{"formula": "La4Mg4N4OS3", "sg": "No. 8", "xc": "r²SCAN", "remark": "doubtful: the cell and its end members may not have kept one structure", "MgLaNO–MgLaNS mixing energy (Pmc21 endmembers as reference) [meV atom⁻¹]": 75.22}